DFT results

freestanding ZrO2 membrane with (101) faces and 5 cation layers, derived from the tetragonal P42/nmc polymorph, atomic oxygen chemisorbed as peroxide, 1 per side in each 45 Å² surface cell, axes of the 3.6 × 3.6 × 5.2 Å cell | r2SCAN+rVV10 (remark: not checked against measurements) | surface stress along the cell's 7.19 Å edge (positive if tensile) 2.60 N/m | surface stress perpendicular to the cell's 7.19 Å edge (positive if tensile) 3.53 N/m | magnitude of the shear surface stress along the cell's 7.19 Å edge 0.41 N/m